LaYAl2O6 (R32), -2.4% biaxial strain in the (0001) plane | MACE-MPA-0 (machine-learned potential) | strain energy 17.99 meV/atom | average in-plane stress (tensile positive) -11.44 GPa
Al2Ga3InP6 (No. 156) | DFT (PBEsol) | ΔEf -0.4 eV per atom
ordered Ga0.5Al0.5N (No. 160) | PBE+D3(BJ) | volume 11 Å³/atom
TiNb2MoCo8 (P-4m2) | DFT (r2SCAN) (remark: doubtful) | net magnetization 1.1 Bohr magnetons per atom